Computed values

Calculations on the fcc Cu(111) / 4 atomic planes of W2N (fcc metal with ordered N in half of its octahedral holes)(001) / fcc Cu(111) junction (bottom-up layer order, 10:3:10 surface meshes in the common cell, largest strain 1.4%, in-plane misorientation of close-packed rows 14° between layers 1 and 2 and 14° between layers 2 and 3, twinned electrodes) with PBEsol + Landauer transport (remark: the same calculation in r2SCAN missed its lab check on sharp joins of pure metals; an idealized interface) yield an area-normalized resistance of 2.03 fΩ m², a 1 − T̄ (T̄ = mean electron transmission probability) of 69.3 % and an area-normalized Landauer conductance of 0.3417 ×10¹⁵ S/m². With LAK on r²SCAN geometries, we obtain for an In atom (bonded to 5 O; 3.67 Å from the defect) at interstitial H (charge +1; as a hydroxyl; nearest metals Zn at 2.4 Å, In at 2.5 Å, In at 2.7 Å, In at 2.7 Å and Zn at 3.6 Å) in InGaZnO4 (amorphous, low density, 5.24 g/cm³) (remark: such values missed their lab check, which had only other elements; a learned potential made the glass) a ¹¹⁵In C_Q of 302 MHz.